DFT results

Formula, Symmetry, Functional, Result
BaGa2Te2S2, Cccm, r²SCAN+rVV10, magnitude of the Ga quadrupole coupling constant 10.4 MHz; highest-frequency Ga NQR line 5.63 MHz; main component Vzz of the EFG tensor at Te -34.7 ×10²¹ V/m²; Te-site field-gradient asymmetry parameter 0.72; main component Vzz of the EFG tensor at S -9.48 ×10²¹ V/m²; S-site field-gradient asymmetry parameter 0.44
Zn2BeCl6, C2/c, r²SCAN+rVV10, magnitude of the Be quadrupole coupling constant 0.030 MHz; highest-frequency Be NQR line 0.017 MHz
BaLaAlO4 (barium lanthanum aluminum oxide), P2_1/m, hybrid DFT (HSE06), calculated band gap Eg 5.45 eV
Cs2CuF5 (cesium copper fluoride), P4/mmm, DFT (r2SCAN), main component Vzz of the EFG tensor at Cs 9.64 ×10²¹ V/m²; Cs-site field-gradient asymmetry parameter 0.83; magnitude of the Cs quadrupole coupling constant 0.799 MHz; highest-frequency Cs NQR line 0.159 MHz; main component Vzz of the EFG tensor at Cu 9.27 ×10²¹ V/m²; Cu-site field-gradient asymmetry parameter 0.00
Ti3Pt4In intermetallic, Pmma, DFT (r2SCAN), main component Vzz of the EFG tensor at In -2.50 ×10²¹ V/m²; In-site field-gradient asymmetry parameter 0.55; magnitude of the In quadrupole coupling constant 46.6 MHz; highest-frequency In NQR line 7.57 MHz
TaVWMo, F-43m, DFT (r2SCAN), number of 4d electrons per molybdenum atom in filled states 5.3; mean energy of the filled molybdenum 4d states measured from the Fermi level -2.39 eV
La4Pt2Ag5, P2/m, DFT (r2SCAN), average volume per atom 25.1 A^3/atom
GaCr3Se5 (gallium chromium selenide), C2/m, DFT (r2SCAN), magnetic ordering temperature in the mean-field approximation 265 K; θCW 225 K